Calculated properties

substitutional Se on the site of a threefold N with three Ga neighbours, near an interface of SiO₂ on polar GaN, in the GaN, 1.1 Å away from interface 2 with SiO₂, nitrogen face (0001̄) | TASK (remark: one site in one model; one charge is only metastable; its depth differs with its charge; the same calculation in HSE06 missed its lab check) | Et − Ev (+2/+1), GaN: -0.47 eV
short-circuited Rh(111)/Hf₀.₅Zr₀.₅O₂(111)/Rh(111) capacitor with the film in the ferroelectric Pca2_1 phase, 6 cation planes thick, ordered alloy, fcc Rh strained to fit the film, abrupt single-domain model, polarization counted from cubic fluorite, polarized from bottom to top, with one O vacancy just under cation plane 3 from the bottom (by its place in the cubic fluorite), on a site that is threefold in the bulk, one per 45 Å², neutral cell | r²SCAN+rVV10 (remark: not checked against measurements; the defect may be spread over several sites) | distance between the vacant site and its nearest Zr neighbour in the relaxed structure: 2.15 angstrom | distance between the vacant site and its nearest O neighbour in the relaxed structure: 1.26 angstrom | distance between the vacant site and its nearest Hf neighbour in the relaxed structure: 2.13 angstrom
3C-silicon carbide (F4̄3m), C(Si)–Hᵢ center, 3C polytype, defect charge +1, C_3v-symmetric configuration | PBEsol at r²SCAN's lattice | length of the shortest H–C bond at the defect center in a supercell of 90 lattice sites with single-k-point sampling: 1.102 angstrom | interatomic distance d_C–C from the defect C, averaged over 3 adjacent C atoms (single-k-point calculation, 90-site supercell): 1.531 angstrom
ScAl (Pm3̄m), Ge diffusion via vacancies, begun from Ge on an Sc site and an Sc vacancy, lowest pair configuration with Ge relocated to an Al site | r2SCAN (remark: not checked against measurements; an upper bound; activation energies built on it missed their lab check) | 3D migration barrier: 1.33 eV | E_saddle,max (solute hops) − E_min (solute–vacancy pair): 1.05 eV
HF + Sc(OH)₂(NHScCl₂(H₂O))(H₂O) → Sc(OH)₂(NH₂)(H₂O) + ScFCl₂(H₂O) in aqueous solution, non-ionized species at 1 mol·L⁻¹ in pure water, solvent not modeled explicitly | LC-ωPBE-D3(BJ)/SMD//B3LYP-D4 (remark: checked against only a few measurements; the continuum hydrates HF too weakly) | reaction free energy at 25 °C: -101.5 kJ/mol
HCOOH on EtCp-precovered Ir(111) (1.2 EtCp/nm²), in-plane cell area 1.61 nm² | r²SCAN+rVV10//rev-vdW-DF2 (remark: the same calculation in rev-vdW-DF2 missed its lab check on clean surfaces; the clean surface's cell may differ in width) | ΔΔE_ads vs. clean surface (positive = weaker binding): 0.11 eV
α-alumina (R3̄c), point defect Sc(Al), charge -1, spin 1/2, about C1 symmetry, nucleus: O with 4 Al at 1.85 to 1.97 Å, 3.32 Å from the atom with the most spin, mean of 2 alike | PBEsol on HSE06 geometries | isotropic ¹⁷O HFCC: -37.3 MHz | anisotropic ¹⁷O hyperfine coupling constant b (A∥ = a + 2b): -0.75 MHz | quadrupolar coupling constant χ of oxygen-17: 2.08 MHz | site spin magnetisation (Voronoi-cell integration): 0.021 electrons
hexagonal wurtzite Al₀.₆₇Sc₀.₃₃N(0001) slab between the Ti-terminated (111) surfaces of two TiN electrodes shorted together, 8 cation planes thick, ordered alloy with zigzag chains of the minority cation, rock-salt TiN strained to the film, abrupt single-domain model, Ta replacing the metal in the electrode's first plane at the top interface, P pointing toward the top interface | PBEsol on r²SCAN+rVV10 geometries (remark: the same calculation in HSE06 missed its lab check; the electrode is strained by up to 5.6%) | n-type Schottky barrier with polarisation pointing away from the interface: 0.51 eV | EC − EF at the interface that the polarisation points towards: 1.33 eV | p-type SBH (polarization away from the interface): 2.38 eV | hole barrier Φh at the interface with positive bound polarization charge: 1.56 eV
(0001) face of hexagonal-phase La₂O₃ after hydroxylation, with OH at an areal density of 10.0 nm⁻², surface O atom (bonded to 2 La, and to Hf of the adsorbate; 0.2 Å below the adsorbate-free surface's top heavy atom) beside the adsorbed product of the step O-Hf(NMe2)3* + H2O → O-Hf(NMe2)2(OH)* + HNMe2 (earlier: Hf(NMe2)4 binds at O-H and loses NMe2 as HNMe2), adsorbed at a surface density of 0.83 × 10¹⁴ per cm² | r²SCAN ΔSCF on r²SCAN+rVV10 geometries (remark: its lab check passed, but had no case like this; one of several forms of this termination; the surface is metastable, as it has a lower form; the product may have lower forms; a little less sure, as it converged slowly) | BE(O 1s) relative to E_vac of the surface prior to adsorption (single-line experimental calibration): 532.41 eV
a single Ti adatom at a close-packed step of Ni(100) | transition-state theory on RPBE (remark: the same calculation in r2SCAN+rVV10 missed its lab check on barriers) | jump rate per path over the step edge to the lower terrace at 25 °C: 3.8e-08 s⁻¹ | jump rate per path over the step edge to the lower terrace at 100 °C: 0.00037 s⁻¹ | jump rate per path over the step edge to the lower terrace at 250 °C: 13 s⁻¹ | jump rate per path over the step edge to the lower terrace at 400 °C: 4400 s⁻¹
bixbyite In2O3 (Ia-3), N on O's site next to Ti on In's site, in its lowest form at each charge | DD-r²SCAN (remark: not checked against measurements) | trap level Et − Ev (2+/3+): 1.48 eV | pressure derivative of the (+3/+2) level position above the valence-band maximum: -37 meV/GPa | rate of change with pressure of EC − ET for the (+3/+2) level: 73 meV/GPa
a-InGaZnO (In:Ga:Zn = 5:1:3), In atom (bonded to 6 O; 3.49 Å from the defect) at an O vacancy holding one H (charge +1; as H on metal; the missing O was bonded to 1 In, 1 Ga and 1 Zn; nearest metals Ga at 1.7 Å, Zn at 1.8 Å, In at 2.3 Å, Zn at 3.4 Å and In at 3.5 Å) | HSE06 on r²SCAN geometries (remark: such values missed their lab check, which had only other elements; a learned potential made the glass) | quadrupole coupling constant C_Q of ¹¹⁵In: -144 MHz